First-principles data

Within DFT (r2SCAN), Ga4Pd11Mg9 (#65) is found to have a dNN(Pd–Ga) of 2.54 Å, a dNN(Mg–Pd) of 2.71 Å and a dNN(Mg–Ga) of 2.79 Å.